| formula | system | functional | remark | result |
|---|---|---|---|---|
| a-SiO2 (1.4 free OH nm⁻²) | etch step (*O)3Si(OH) + HF(g) + NH3(g) → (*O)3SiF + H2O(g) + NH3(g) (HF replacing OH, with NH3 as the proton's relay), at the Si that starts bonded to O at 1.62, O at 1.64, O at 1.64 and O at 1.66 Å, whose 1.62 Å bond breaks, 1.45 nm² cell | rev-vdW-DF2//r2SCAN+rVV10 | r2SCAN+rVV10 missed its lab check on barriers; a higher saddle may lie on the way; a lower path may exist; one patch of a glass that a learned potential made; one site of one small amorphous model; other bonds change too; the barrier may be largely the molecule's release from another site; the saddle covers only part of the step; the surface is metastable, as it has a lower form | E_a (from the adsorbed state) 1.24 eV; transition-state energy minus the sum of the isolated reactant energies -0.74 eV; largest forward energy span between any two states of the reaction profile, including desorption 2.22 eV |
| β-Si3N4(0001) (NH2: 6.0/nm², NH: 6.0/nm²) | reaction N-H* + BEt3 → N-BEt2* + C2H6 (first ligand exchange), 1.50 nm² cell | RPBE//r2SCAN+rVV10 | r2SCAN+rVV10 missed its lab check on barriers | activation energy E_a measured from the adsorbed state 1.35 eV; energy of the activated complex with the isolated reactants taken as zero 1.90 eV; ΔE‡_rev (adsorbed products → TS) 2.76 eV; maximum rise in energy from any state to a later one on the full reaction and desorption profile 1.90 eV |
| Si-rich hydrogenated amorphous silicon nitride (a-SiN:H, 13 at.% H, Si52N56H16 supercell) | reaction Si-H + NH3 → Si-NH2 + H2 of one molecule with one Si-H bond, at the bond with the lowest transition state found | r2SCAN on r2SCAN+rVV10 geometries | barely checked against measurements; the glass is a bond-switching model; probably about 0.2 eV too low, to judge by coupled cluster on molecules | energy barrier relative to the most stable pre-reaction complex at the bond 1.21 eV |
| Ge(111), with one H on each top Ge atom | etch step (*Ge)SiI3 → *GeI + SiI2(g) (SiI2 leaving), 1.25 nm² cell | HSE06-D3(BJ)//r2SCAN+rVV10 with a ωB97M-V cluster correction | r2SCAN+rVV10 missed its lab check on barriers | reaction barrier 1.55 eV; ΔE‡_rev (adsorbed products → TS) 0.52 eV; largest forward energy span between any two states of the reaction profile, including desorption 1.80 eV |
| otherwise Cl-passivated Si(001)-(2 × 1) surface | reaction GeH3SiH3(g) → GeH2SiH3* + H* (dissociative adsorption) at the two atoms of one dimer (bare Si and bare Si), 2.36 nm² cell | HSE06-D3(BJ)//r2SCAN+rVV10 with a ωB97M-V cluster correction | r2SCAN+rVV10 missed its lab check on barriers | activation energy E_a measured from the adsorbed state 0.37 eV; energy of the activated complex with the isolated reactants taken as zero -0.48 eV; activation energy of the backward reaction 2.22 eV |
| hydroxylated rutile SnO2(110) with 4.7 terminal and 4.7 bridging OH groups per nm² | reaction O-H* + SnEt4 → O-SnEt3* + C2H6 (first ligand exchange), 1.29 nm² cell | r2SCAN+rVV10 | this method missed its lab check on barriers; other bonds change too; sensitive to the slab's thickness | E_a from the adsorbed state 1.10 eV; ΔE‡ measured from the infinitely separated reactants 0.38 eV; ΔE‡_rev (adsorbed products) 1.90 eV; maximum uphill energy along the full pathway through desorption, from any state to any later one 1.10 eV |
| clean (110) facet of GaSb | etch step CH2F2(g) → CH2F (on 1 Sb) + F (on 1 Ga) (CH2F2 breaking its C-F bond), 1.58 nm² cell | rev-vdW-DF2//r2SCAN+rVV10 | not checked against measurements | E_a (from the adsorbed state) 0.80 eV; transition-state energy minus the sum of the isolated reactant energies 0.55 eV; reverse activation barrier 1.26 eV; overall energy barrier (largest rise from any state to a later one) 0.80 eV |
| fluorinated α-Al2O3(0001), with 10.2 F per nm² | ligand transfer F* + Al(C2H5)3 → C2H5* + AlF(C2H5)2, which hands C2H5 to a top Al atom (originally bonded to 2 O and 2 F), 1.37 nm² cell | rev-vdW-DF2//r2SCAN+rVV10 | r2SCAN+rVV10 missed its lab check on barriers; a higher saddle may lie on the way; the starting site has a lower form | E_a from the adsorbed state 0.04 eV; relative energy of the transition state, with the separated reactants as zero -1.13 eV; barrier for the reverse step, starting from the adsorbed products 0.33 eV |